With HSE06 ΔSCF on r²SCAN geometries, we obtain for a Ga atom (with a share of the trapped electrons; neighbours O at 1.91, 1.91 and 1.92 Å; nearest metal Zn at 2.48 Å; 1.78 Å from the defect) at an O vacancy holding one H (charge -1; as H on metal; the missing O was bonded to 2 Ga and 2 Zn; nearest metals Zn at 1.6 Å, Ga at 1.8 Å, Ga at 2.1 Å, Zn at 2.2 Å and Ga at 3.2 Å) in a-GaZnO (Ga:Zn = 5:1) (remark: not checked against measurements; a learned potential made the glass; metals trap two of the electrons; without the cell's charged background, about 0.2 eV higher per unit of positive charge) a Ga 2p binding energy relative to the average for gallium in the defect-free film of -1.00 eV.